First-principles data

We ran strained cells' levels (r2SCAN, without spin-orbit coupling) on silver molybdate (space group Fd-3m, no. 227) (temperature: 900, bands: hse06, carriers: electrons, doping: 19) and found that its CBM deformation potential E_def is 4.6 eV.